Computed values

crystal & system & method & remark & ν̃_harm of the band's lowest-wavenumber component [1/cm] & upper end of the band's harmonic frequency range [1/cm] \\
\hline
alpha-cristobalite SiO$_{2}$ (101) surface carrying 4.9 × 10¹⁴ single silanols/cm² & band of the rock of CH2 bonded to C and N (mixed with the rock of CH3 bonded to C; the highest in wavenumber of 3 such; 2 modes per cell) at the reacting site after the step O-H* + Hf(NEt2)4 → O-Hf(NEt2)3* + HNEt2, supercell cross-section 1.6 nm² & r2SCAN+rVV10 & such values missed their lab check in r2SCAN+rVV10; the product may have lower forms & 1199 & 1207 \\